Simulation summary

PET-OMat-S (machine-learned potential) predicts that AgNa5As2 (No. 12) has an average volume per atom of 24.4 Å3/atom.